Computed values

PBEsol+SOC predicts that CeSeF [P63/mmc, no. 194] has a density of states within about 0.2 eV of the Fermi energy of 2.892 states/eV per atom, a maximum spin magnetic moment on a single atom of 0.855 Bohr magnetons and a maximum absolute site-resolved orbital moment m_orb of 0.935 Bohr magnetons. DFT (r2SCAN) predicts that BaLi4GeSi2 [P4/mmm] has a density of states within about 0.2 eV of the Fermi energy of 0.525 states/eV per atom. HISS predicts that Cu3Au-type Ir3Ti (at 4 GPa) has a density of states within about 0.2 eV of the Fermi energy of 0.405 states/eV per atom and a mean magnitude of the group velocity on the Fermi surface of 6.284 10⁵ m/s. hybrid DFT (HSE06) predicts that Hg4Sr2Ba [Immm, no. 71] (-3% biaxial strain in the (001) plane) has a density of states within about 0.2 eV of the Fermi energy of 0.642 states/eV per atom, an E(ε) − E(0) of 6.196 meV per atom and a mean in-plane stress σ∥ (positive = tensile) of -1.042 GPa. DFT (r2SCAN) predicts that InAuSn [I4/mmm] has a density of states within about 0.2 eV of the Fermi energy of 0.419 states/eV per atom. DFT-PBEsol predicts that AgPd5 [C2/m, no. 12] (+1% biaxial strain in the (001) plane) has a density of states within about 0.2 eV of the Fermi energy of 1.714 states/eV per atom, an E(ε) − E(0) of 2.816 meV per atom and a mean in-plane stress σ∥ (positive = tensile) of 2.910 GPa. DFT (LDA) gives NbB2 [P6/mmm, no. 191] (on the lattice of WB2) a density of states within about 0.2 eV of the Fermi energy of 0.339 states/eV per atom and a mean magnitude of the group velocity on the Fermi surface of 8.606 10⁵ m/s. DFT-PBEsol gives Ag5Au2 [I4/mmm] (+1% biaxial strain in the (100) plane) (remark: doubtful: the k-mesh, or the interpolation on it, may be too coarse) a density of states within about 0.2 eV of the Fermi energy of 0.240 states/eV per atom. HLE17 predicts that ordered SnCdS1.5Te0.5 [P4mm, no. 99] (on the lattice of Pb2Cd2S3Te) has a density of states within about 0.2 eV of the Fermi energy of 0.023 states/eV per atom. DFT-PBEsol predicts that Ca2MnBiO6 [C2/m] (-2.4% uniaxial strain along [010]) has a density of states within about 0.2 eV of the Fermi energy of 0.306 states/eV per atom, a near-EF spin polarization of 30.18 %, a maximum spin magnetic moment on a single atom of 2.592 Bohr magnetons, an E(ε) − E(0) of 4.144 meV per atom and a uniaxial stress σ (positive in tension) of -4.254 GPa. DFT-PBEsol gives InPd2Y2 [P4/mbm, no. 127] (on the lattice of Np2Pd2In) a density of states within about 0.2 eV of the Fermi energy of 0.645 states/eV per atom. WC gives Al2In2NAs3 [Pmm2, no. 25] a density of states within about 0.2 eV of the Fermi energy of 0.029 states/eV per atom. HSE12 predicts that rock-salt TaC (-2.4% biaxial strain in the (111) plane) has a density of states within about 0.2 eV of the Fermi energy of 0.232 states/eV per atom, a mean magnitude of the group velocity on the Fermi surface of 12.67 10⁵ m/s, an E(ε) − E(0) of 29.12 meV per atom and a mean in-plane stress σ∥ (positive = tensile) of -18.33 GPa. DFT-PBEsol gives Ru2Ir3Co [Amm2] (-1% uniaxial strain along [100]) a density of states within about 0.2 eV of the Fermi energy of 1.056 states/eV per atom, a near-EF spin polarization of 1.85 %, a maximum spin magnetic moment on a single atom of 0.814 Bohr magnetons, an E(ε) − E(0) of 2.300 meV per atom and a uniaxial stress σ (positive in tension) of -5.559 GPa. LDA (VWN) predicts that VSiSe [P4/nmm, no. 129] has a density of states within about 0.2 eV of the Fermi energy of 0.594 states/eV per atom. vdW-DF3-opt2 predicts that Ta2WVC4 [R-3m, no. 166] has a density of states within about 0.2 eV of the Fermi energy of 0.369 states/eV per atom.